formula  space group  system  functional  work function Φ [eV]
(110) Heusler AlHfCu2 surface  -  AlHfCu2-terminated, with AlHfCu2 beneath  r²SCAN  4.5
LaIr2B2C  I4/mmm  (112) surface, ending in B over LaIr2C  r²SCAN  4.0
(100) L10 GaMn surface  -  Ga-terminated, with Mn beneath  r²SCAN  4.2
(111) Ir7Fe surface  Fm-3m  terminated by 4 Ir, with FeIr3 beneath  r²SCAN  5.5
(111) CrGe surface  P213  terminated by half a plane of Ge, with Cr beneath  r²SCAN  4.3
La2ZnRhO6  P21/c  (001) surface, ending in La2O2 over 2 O  r²SCAN  2.9
(10-11) Fe6ScGe4 surface  R-3m  Sc-terminated, with Fe beneath  r²SCAN  3.3
(010) ZnTa3N surface  Cmcm  Zn-terminated, with 2 Ta beneath  r²SCAN  4.5
(001) Zn4Ag3Mg surface  Immm  AgZn-terminated, with 2 Zn beneath  r²SCAN  4.1
(001) Al2Mn3B2 surface  Cmmm  terminated by 3 Mn, with Al2B2 beneath  r²SCAN  3.8
(010) Bi2Pd2Sr surface  P21/m  Bi2Pd2Sr-terminated, with Bi2Pd2Sr beneath  r²SCAN+rVV10  4.0
(10-1) La6As5Se surface  C2/m  La6As5Se-terminated, with La6As5Se beneath  r²SCAN+rVV10  3.1
(100) NbRuO4 surface  I41md  O-terminated, with O and Ru2Nb2O4 beneath  r²SCAN  5.9
(101) AlZn2Ni5 surface  I4/mmm  terminated by half a plane of Ni, with Ni and Zn beneath  r²SCAN  4.5
(0001) Al3Ag2Sr surface  P6/mmm  terminated by 3 Al, with SrAg2 beneath  r²SCAN  4.7
(0001) Nb5Si3B surface  P63/mcm  Nb2B-terminated, with Nb3Si3 beneath  r²SCAN  3.1